First-principles data

According to LAK on r2SCAN geometries, an O atom (bonded to 3 In and 1 Zn; 2.58 Å from the defect) at an O vacancy holding one H (charge +1; as H on metal; the missing O was bonded to 2 In and 2 Zn; nearest metals In at 2.0 Å, Zn at 2.2 Å, Zn at 2.2 Å, In at 2.6 Å and Zn at 3.2 Å) in InGaZnO4 in the amorphous state (remark: such values missed their lab check; a learned potential made the glass; the sign means little, as η is near 1) has a ¹⁷O C_Q of 2.40 MHz.